## Sn$_2$SbCl (space group R-3m)
PBEsol results
a-axis lattice constant: 4.424 Å
c-axis length: 20.45 Å

## CsZnBr$_3$ (space group P6$_3$/mmc)
PBE results
m$_e$*: 0.34 m₀

## ordered Hf$_{0.5}$Ti$_{0.5}$O$_2$ (space group P2/c), (001) surface plane, 7.7 Å slab
PBE results
ionization potential (IP): 6.1 eV

## SrGa2H2 (space group P-3m1), neutral Sr vacancy, 30-atom cell
PBE results
mean radial shift ⟨Δr⟩ of the defect's first neighbours (negative if inward): 0.059 Å
maximum host-atom displacement: 0.103 Å

## CuAu-ordered GaAs$_{0.5}$P$_{0.5}$
PBE results
highest Gamma-point phonon wavenumber of the calculated cell: 331.8 cm-1
mixing energy relative to GaP and GaAs in the F-43m structure: 9.408 meV atom⁻¹

## tetragonal SrWO$_4$, neutral tungsten vacancy, 24 atoms per supercell
PBE results
total spin moment m$_s$ of the cell: 6 μB
maximum site-projected spin moment: 1.385 μB

## Ta$_4$NbMoC$_6$ (space group Cm)
r2SCAN results
theoretical energy band gap: 0.0 eV

## KRbLa2Sn4O12 (space group I4/mmm)
SevenNet-0 (machine-learned potential) results
mean atomic volume: 14 Å3/atom